DFT results

Compound & Symmetry & Theory & Intrinsic resistivity at 300 K [μΩ cm] \\
\hline
BaGa₃Al₄ & P4/mmm, tetragonal & r2SCAN meta-GGA & 17.8 \\